DFT results

The (O_i + Si_Y) complex in cubic yttrium sesquioxide (q = -1, point group C1) was studied in r2SCAN, where its mean distance from Si to 4 O neighbours (for the defect's Si) equals 1.647 Å, its bond length O-Si (the shortest at the defect) equals 1.626 Å and its net spin moment equals 0 μB.

Within HSE06-D3//r²SCAN+rVV10, adsorbed MoCl5 on Si(111):Cl with every surface Si site bearing one Cl (adsorbed as the whole molecule, 0.87 per square nanometre) (remark: not checked against measurements; the gap nearly closes, so it's sensitive to the cell and method) is found to have an adsorption energy (negative if bound) of -0.48 eV.

the aqueous cleavage of the Si-Si bond of Si(OH)F-Si on an edge of a ten-atom cage cut from silicon and capped with H, as on a (100) face (a cluster model of silicon) by water (helped by NH3) (3 further explicit waters, etchant at 1 mol/L, associative path) was studied in r²SCAN-D4/SMD//B3LYP-D4 (remark: this method missed its lab check), where its Gibbs energy of the reactant complex relative to the separated reactants (25 °C) equals -7.5 kJ/mol, its Gibbs energy of the first transition state relative to the separated reactants (Si-O forms and H transfer, 25 °C) equals 36.4 kJ/mol, its Gibbs energy of the first intermediate relative to the separated reactants (adduct, 25 °C) equals 1.8 kJ/mol, its Gibbs energy of the second transition state relative to the separated reactants (Si-Si breaks, 25 °C) equals 27.0 kJ/mol, its Gibbs energy of the second intermediate relative to the separated reactants (with the bond broken and a new group on the center, 25 °C) equals -7.1 kJ/mol and its Gibbs energy of the third transition state relative to the separated reactants (H transfer, 25 °C) equals -7.6 kJ/mol.

Co(tmeda)Cl2 adsorbed on Si-terminated CoSi2(111) precovered with 2.7 N(CH3)2 per nm² (1.49 nm² cell, tmeda: tetramethylethylenediamine) was studied in rev-vdW-DF2 (remark: this method missed its lab check on clean surfaces; a bond is so stretched that an adsorbate may be little more than its pieces; includes a transfer of charge that depends on the cell, and is probably overstated; an adsorbed state may be short-lived; it binds differently on the clean surface), where its change in adsorption energy from the clean surface (positive if weaker) equals 0.60 eV.

a free-standing (001) film of 8 cation layers cut from polar orthorhombic (Pca21) HfO2 (polar axis c, 1×2 cell, with 1 × (O²⁻ added on the positive face and O²⁻ taken off on the negative face) per 52 Å² cell) was studied in r²SCAN+rVV10 (remark: not checked against measurements), where its change from the bulk in the spacing between cation layers 7 and 8 (counted from the polarization's positive face) equals 7.2 %.

Within ωB97M-V/C-PCM//B3LYP-D4, the conversion of HOCl and Ge(SiH3)4 to HCl and Ge(SiH3)3(OSiH3) in an aqueous medium (undissociated species, c = 1 mol/L, pure H2O as implicit solvent only) (remark: checked against only a few measurements) is found to have a Gibbs energy of reaction at 25 °C of -316.9 kJ/mol.

Al on Si's site near the interface of nitrided SiO2 on the polar faces of 4H-SiC (5.8 Å inside 4H-SiC at interface 1 with nitrided SiO2 (Si face, (0001))) was studied in TASK (remark: one site in one model; shallow levels aren't counted), where its stable charge with the Fermi level at the VBM of 4H-SiC equals 0.00 e and its stable charge with the Fermi level at the CBM of 4H-SiC equals -1 e.

One H2O molecule in glassy GeSe2 was studied in r²SCAN on r²SCAN+rVV10 geometries (remark: not checked against measurements; a learned potential made the glass), where its solution energy at the lowest site (from the free gas, negative if bound, median over 5 cells) equals -0.38 eV.